Pt5 U1 (space group F-43m, #216); r²SCAN; magnetization M: 0.20 μB per atom
MgMnSi (space group P4/nmm); r²SCAN; magnetization M: 0.00 μB per atom
In12 Mg11 O44 Y10 (space group P1, #1); r²SCAN; magnetization M: 0.00 μB per atom
Ba3 O5 Ti1 (space group I4/mcm, #140); r²SCAN; magnetization M: 0.00 μB per atom
Ba3 N3 Rb1 Te3 (space group P2_1/c, #14); r²SCAN; magnetization M: 0.00 μB per atom
Li1 S2 Tm1 (space group R-3m, #166); r²SCAN (remark: 4f moments left out); magnetization M: 0.00 μB per atom
Ni2 Pt7 V1 (space group Pm, #6); r²SCAN (remark: the magnetic order is undecided); magnetization M: 0.00 μB per atom
C1 Sc4 Sn2 (space group I4/mmm, #139); GGA-PBEsol; magnetization M: 0.00 μB per atom
Ge1 S1 Tl1 (space group P-3m1, #164); r²SCAN+rVV10; magnetization M: 0.00 μB per atom
H6 Na2 Pd1 (space group Fm-3m, #225); r²SCAN+rVV10; magnetization M: 0.00 μB per atom
As2 O3 (space group P6/mmm, #191); vdW-DF3-opt2; magnetization M: 0.00 μB per atom
A15 Nb3Al; GGA-PBE; magnetization M: 0.00 μB per atom